When tetrakis(dimethylamido)hafnium adsorbed on Ru(0001) precovered with one monolayer of H in threefold fcc hollows (1.01 nm² surface unit cell, gas-phase pressure of 10 Pa) is calculated with transition-state theory on rev-vdW-DF2//r²SCAN+rVV10 (remark: not checked against measurements; another reaction may be faster), the log10(θ) at adsorption-desorption equilibrium for the intact molecule, 250 °C, reactions ignored is -8.2.

When tricarbonyl(trimethylenemethane)ruthenium adsorbed on a full inhibitor layer of aniline (bound by aniline → C6H6N* + H*; 1.7 per nm²) on pristine amorphous HfO₂ (1.19 nm² surface unit cell, gas-phase pressure of 10 Pa) is calculated with transition-state theory on r²SCAN+rVV10 (remark: not checked against measurements; one patch of a glass that a learned potential made; with estimated vibrations), the log10(θ) at adsorption-desorption equilibrium for the intact molecule, 250 °C, reactions ignored is -7.0.

When Mo(CO)6 adsorbed on a full inhibitor layer of (dimethylamino)dimethyl(octyl)silane (bound by SiMe2(nOct)(NMe2) + H* → SiC10H23* + C2H7N; 2.8 per nm²), less one molecule per cell, on amorphous SiO₂ film surface with an areal OH density of 4.1/nm² (1.45 nm² surface unit cell, gas-phase pressure of 10 Pa) is calculated with transition-state theory on rev-vdW-DF2//r²SCAN+rVV10 (remark: not checked against measurements; a better pose may have been missed; one patch of a glass that a learned potential made; the reference layer relaxed to a lower form; the slab has a lower form; with estimated vibrations), the log10(θ) at adsorption-desorption equilibrium for the intact molecule, 250 °C, reactions ignored is -8.9.

When (cyclopentadienyl)indium adsorbed on a full inhibitor layer of butanethiol (bound by BuSH → C4H9S* + ½ H2; 5.6 per nm²) on clean TiN(100) (1.78 nm² surface unit cell, gas-phase pressure of 10 Pa) is calculated with transition-state theory on r²SCAN+rVV10 (remark: not checked against measurements; the reference layer relaxed to a lower form; with estimated vibrations), the log10(θ) at adsorption-desorption equilibrium for the intact molecule, 250 °C, reactions ignored is -10.4.

We ran transition-state theory on optB88-vdW//r²SCAN+rVV10 on RuO4 adsorbed on Cu(100) surface with a c(2×2) half layer of Cl in fourfold hollows (1.01 nm² surface unit cell, gas-phase pressure of 10 Pa) (remark: not checked against measurements) and found that its log10(θ) at adsorption-desorption equilibrium for the intact molecule, 250 °C, reactions ignored is -8.1.

We ran transition-state theory on r²SCAN+rVV10 on tetrakis(dimethylamido)hafnium adsorbed on a full inhibitor layer of tris(dimethylamino)(methyl)silane (bound by SiMe(NMe2)3 → SiC5H15N2* + C2H6N*; 1.3 per nm²), less one molecule per cell, on clean W(110) (1.48 nm² surface unit cell, gas-phase pressure of 10 Pa) (remark: not checked against measurements; with estimated vibrations) and found that its log10(θ) at adsorption-desorption equilibrium for the intact molecule, 250 °C, reactions ignored is 0.0.

We ran transition-state theory on optB88-vdW//r²SCAN+rVV10 on H2 adsorbed on β-Si3N4(0001) with 6.0 OH and 6.0 NH per nm², carrying the product of O-H* + MoCp2H2 → O-MoH(C5H5)2* + H2 (1.50 nm² surface unit cell, gas-phase pressure of 10 Pa) (remark: not checked against measurements; the slab has a lower form) and found that its log10(θ) at adsorption-desorption equilibrium for the intact molecule, 250 °C, reactions ignored is -7.2.